[PBEsol] GeSi15 [P3m1]: average volume per atom = 20 Å3/atom
[PBEsol] zinc indium aluminum oxide Zn₃InAlO₆ [R3m, no. 160], (0001) in-plane biaxial strain of -1%: average volume per atom = 11 Å3/atom